monoclinic CdI2O2Sr2 in C2/m was studied in DSH, where its calculated band gap equals 5.11 eV.

MoSeTe in Pm was studied in rev-vdW-DF2, where its calculated band gap equals 0.00 eV.